Computed values

| formula | symmetry | case | functional | remark | result |
|---|---|---|---|---|---|
| LiNbO3-type ZnSnO3 | R3c | -0.75% biaxial strain in the (11-20) plane | rigid-ion Morse (force field) | - | volume per atom 11 Å3/atom |
| Nb-Ir-Co compound NbIr2Co | Cmcm, no. 63 | - | LDA | doubtful: it includes the strain energy of another functional's geometry | formation energy from the elements -0.5 eV/atom |
| Ba3Nb2TiO9 (barium niobium titanium oxide) | P-3m1, no. 164 | under 5 GPa | vdW-DF-cx | - | theoretical band-gap energy 0.0 eV |
| SnReS2Se2 | C2/m | - | mBEEF | - | D(E) averaged from about 0.2 eV below to about 0.2 eV above EF 0.363 states/eV per atom; spin polarization near the Fermi level 42.02 % |
| SnSi3CGe3 | P3m1, no. 156 | - | rSCAN | doubtful: it includes the strain energy of another functional's geometry | formation energy from the elements 0.2 eV/atom |
| Fe-Pt-Pd-Ni compound FePtPdNi | P2/m, no. 10 | - | r2SCAN | - | D(E) averaged from about 0.2 eV below to about 0.2 eV above EF 0.701 states/eV per atom; ⟨vF⟩ 4.036 10⁵ m/s; spin polarization near the Fermi level -58.39 %; max. atomic spin moment ms 3.297 Bohr magnetons |
| ScTe2 (scandium telluride) | Immm, no. 71 | under uniaxial strain of +1.5% in the [010] direction | r2SCAN | - | a-axis lattice constant 3.984 Å; b lattice parameter 6.057 Å; length of lattice vector c 13.82 Å; D_calc 5.979 g/cm³; average nearest-neighbor distance 2.922 Å; min. Sc–1NN distance 2.889 Å |
| LuScGe2O7 | C2, no. 5 | - | PBEsol | - | volume per atom 13 Å3/atom |
| Ca4Ag3Ge | R-3m | - | PET-MAD-S 1.6 (machine-learned potential) | - | volume per atom 25 Å3/atom |
| Hg2MgZnSe4 | C2 | - | PBEsol | - | volume per atom 26 Å3/atom |
| Ba2SnO2Te2 | P21/m | - | LAK | - | volume per atom 34 Å3/atom |
| C8H16N2O8S2 | P-1 | at 4.5 GPa | r2SCAN | - | theoretical lowest direct bandgap 3.329 eV |
| Sc2S3 (scandium(III) sulfide) | Fddd, no. 70 | - | PBEsol | doubtful | CBM effective mass 0.41 mₑ |
| Ni-Cu compound NiCu6 | R-3, no. 148 | - | PET-OMat-S (machine-learned potential) | - | volume per atom 12 Å3/atom |
| Ti-Fe-Tl compound TiFe3Tl2 | P4/mmm, no. 123 | - | PBEsol | - | D_calc 11.14 g/cm³; average nearest-neighbor distance 2.650 Å; a-axis lattice constant 3.172 Å; length of lattice vector c 9.244 Å; mean Tl-site bond distance (CN = 8) 2.812 Å |
| Li2PtCl6 (lithium platinum chloride) | Fm-3m, no. 225 | - | r2SCAN | - | harmonic average of the effective mass of holes over crystal directions 2.100 mₑ |